Computed values

beta-GaS (space group P63/mmc), -2.25% biaxial strain in the (0001) plane by HSE06@PBE => calculated direct band gap 3.148 eV [experiment: unstrained GaS (hexagonal, P63/mmc): smallest direct gap = 3.05 eV]